Calculated properties

Compound	Symmetry	System	Functional	Remark	Specific surface energy [J/m²]
TiCoGe	P63mc	(10-10) surface, 6.9 Å film	DFT-LDA	doubtful: it includes the strain energy of another functional's geometry	2.9
Fe2EuP2 (101)	I4/mmm, tetragonal	t_film = 3.5 Å	PBEsol+U+SOC	doubtful: it includes the strain energy of another functional's geometry	1.9
NbTiO4 (110)	I41md, tetragonal	t_film = 7.1 Å	DFT (r2SCAN)	-	0.9
Sn6CuLa2 (010)	Amm2, orthorhombic	t_film = 4.5 Å	hybrid DFT (HSE06)	doubtful: it includes the strain energy of another functional's geometry	0.8
Rh5VTi6 (010)	Cmmm, orthorhombic	t_film = 6.4 Å	r2SCAN+SOC	doubtful: it includes the strain energy of another functional's geometry	2.0
RhTi3 (001)	Cmcm, orthorhombic	t_film = 13.1 Å	vdW-DF3-opt1	doubtful: it includes the strain energy of another functional's geometry	2.2
Sr2ZnPAs	P21/m	(100) surface, 14.1 Å film	PBEsol+D3(BJ)	doubtful: it includes the strain energy of another functional's geometry	0.7
Al5Cu3NiCo (110)	P4mm, tetragonal	t_film = 4.1 Å	DFT-LDA	doubtful: it includes the strain energy of another functional's geometry	1.7
Zn3Ir2Ti3 (10-10)	P-62m, hexagonal	t_film = 6.0 Å	rev-vdW-DF2	doubtful: it includes the strain energy of another functional's geometry	2.4
Hf2ZrC3	I4/mmm	(110) surface, 4.6 Å film	r2SCAN+SOC	doubtful: it includes the strain energy of another functional's geometry	1.9
Co5Fe4 (100)	I4/mmm, tetragonal	t_film = 8.4 Å	DFT (PBEsol)	-	2.9
Zr2NiS4	Cm	(010) surface, 5.5 Å film	DFT (PBEsol)	-	1.1
TiNbMo4Ru2	R-3m	(11-20) surface, 6.6 Å film	HISS	doubtful: it includes the strain energy of another functional's geometry	2.9
ordered W1.5Mo0.5Cr (101)	P4/mmm, tetragonal	t_film = 11.6 Å	MACE-MPA-0 (machine-learned potential)	-	3.5
GaScY (100)	Pnma, orthorhombic	t_film = 7.6 Å	r2SCAN+SOC	-	1.4
Ga3Ta5 (101)	I4/mcm, tetragonal	t_film = 11.3 Å	DFT (r2SCAN)	-	2.4